* β-Si3N4(10-10) with 4.5 NH2 and 4.5 NH per nm², in which F has replaced 3.0 NH2 per nm², A = 1.32 nm² per surface cell: rev-vdW-DF2//r²SCAN+rVV10 shift of the vacuum level from the unmodified surface (against the potential deep in the slab) 0.93 eV
* initially bare α-MoO3(010), after replacing 3.1 O per nm² by S, A = 1.29 nm² per surface cell: RPBE//r²SCAN+rVV10 (remark: the slab may be too thin) shift of the vacuum level from the unmodified surface (against the potential deep in the slab) -0.56 eV
* hydroxylated α-Al2O3(1-102), with 4.1 terminal OH and 4.1 bridging OH per nm², after replacing 5.8 OH per nm² by F, A = 1.22 nm² per surface cell: rev-vdW-DF2//r²SCAN+rVV10 (remark: a rebuilt layer, which a real surface needn't reach; the starting surface has a lower form) shift of the vacuum level from the unmodified surface (against the potential deep in the slab) 1.02 eV
* F-covered Si(111) at 10.4 F atoms/nm², starting from the clean (2×2) reconstruction with adatoms and rest atoms, A = 1.53 nm² per surface cell: r²SCAN+rVV10 (remark: a rebuilt layer, which a real surface needn't reach; this method missed its lab check on level shifts) shift of the vacuum level from the unmodified surface (against the potential deep in the slab) 1.52 eV
* bare m-ZrO2(001) + 0.9 HF(ads)/nm² in a rearranged geometry, A = 1.07 nm² per surface cell: r²SCAN+rVV10 shift of the vacuum level from the unmodified surface (against the potential deep in the slab) -0.40 eV
* initially bare monoclinic WO3(001), after replacing 3.7 O per nm² by 2 Br each, 1.08 nm² cell: RPBE//r²SCAN+rVV10 shift of the vacuum level from the unmodified surface (against the potential deep in the slab) 0.02 eV
* Ge(110), with one H on each top Ge atom, after replacing 0.7 H per nm² by Br, 1.36 nm² cell: r²SCAN+rVV10 (remark: this method missed its lab check on level shifts) shift of the vacuum level from the unmodified surface (against the potential deep in the slab) 0.24 eV
* OH/H2O-terminated GaN(0001) (3:1, one ligand on every top Ga) after HF adsorption at 1.0 nm⁻², A = 1.05 nm² per surface cell: HSE06//r²SCAN+rVV10 (remark: a rebuilt layer, which a real surface needn't reach; the polar slab has an unscreened field; the starting surface has a lower form) shift of the vacuum level from the unmodified surface (against the potential deep in the slab) 0.55 eV
* surface formed by adsorbing HCl on bare Cu2O(111) at an areal density of 7.3 nm⁻², A = 1.24 nm² per surface cell: rev-vdW-DF2//r²SCAN+rVV10 (remark: a rebuilt layer, which a real surface needn't reach) shift of the vacuum level from the unmodified surface (against the potential deep in the slab) 0.21 eV
* AlN(0001), with three F for every four top Al atoms, after replacing 3.0 N per nm² by 3 F each, 1.00 nm² cell: r²SCAN+rVV10 (remark: a rebuilt layer, which a real surface needn't reach; the polar slab has an unscreened field) shift of the vacuum level from the unmodified surface (against the potential deep in the slab) 0.45 eV
* initially bare InP(110), after adsorbing 16.3 O per nm², 1.47 nm² cell: rev-vdW-DF2//r²SCAN+rVV10 (remark: a rebuilt layer, which a real surface needn't reach; r2SCAN+rVV10 missed its lab check on level shifts) shift of the vacuum level from the unmodified surface (against the potential deep in the slab) 1.30 eV
* bixbyite Y2O3(111) with 3.1 bridging OH nm⁻², after Br substitution of 1.0 OH nm⁻², A = 1.94 nm² per surface cell: rev-vdW-DF2//r²SCAN+rVV10 shift of the vacuum level from the unmodified surface (against the potential deep in the slab) 0.75 eV
* rearranged OH-bearing amorphous Ta2O5 slab with 0.8 Br atoms per nm² in place of OH, A = 1.27 nm² per surface cell: RPBE//r²SCAN+rVV10 (remark: one patch of a glass that a learned potential made; the starting surface has a lower form) shift of the vacuum level from the unmodified surface (against the potential deep in the slab) 0.25 eV
* 1.9 Br/nm² adsorbed on the initially bare 4H-SiC (11-20) surface, A = 1.07 nm² per surface cell: rev-vdW-DF2//r²SCAN+rVV10 (remark: r2SCAN+rVV10 missed its lab check on level shifts) shift of the vacuum level from the unmodified surface (against the potential deep in the slab) 0.01 eV
* α-quartz SiO2(0001), F coverage 9.7 nm⁻², following replacement of 2.1 O nm⁻² with 2 F per replaced O, A = 1.44 nm² per surface cell: RPBE//r²SCAN+rVV10 shift of the vacuum level from the unmodified surface (against the potential deep in the slab) 0.02 eV
* initially bare diamond(100), with symmetric dimers (2×1), after adsorbing 4.0 Cl per nm², 1.01 nm² cell: r²SCAN+rVV10 (remark: r2SCAN+rVV10's magnetism here may be an artefact; this method missed its lab check on level shifts) shift of the vacuum level from the unmodified surface (against the potential deep in the slab) 0.14 eV
* HBr-dosed m-HfO2(-111), initially clean, at an uptake of 1.5 HBr nm⁻², A = 1.31 nm² per surface cell: HSE06//r²SCAN+rVV10 shift of the vacuum level from the unmodified surface (against the potential deep in the slab) 0.25 eV
* a rearranged form of hydroxylated hexagonal La2O3(0001), with OH, after replacing 10.0 OH per nm² by Br, 1.20 nm² cell: HSE06//r²SCAN+rVV10 (remark: a rebuilt layer, which a real surface needn't reach) shift of the vacuum level from the unmodified surface (against the potential deep in the slab) 2.72 eV
* SrO-terminated tetragonal SrTiO3(001), initially bare, with 5.0 O per nm² each replaced by 2 Br, A = 1.21 nm² per surface cell: HSE06//r²SCAN+rVV10 (remark: a rebuilt layer, which a real surface needn't reach) shift of the vacuum level from the unmodified surface (against the potential deep in the slab) 2.29 eV
* hydroxyl-covered MgO(111) with a starting bridging OH coverage of 13.1 nm⁻², after ligand exchange of 3.3 OH per nm² for F, A = 0.92 nm² per surface cell: RPBE//r²SCAN+rVV10 shift of the vacuum level from the unmodified surface (against the potential deep in the slab) 0.81 eV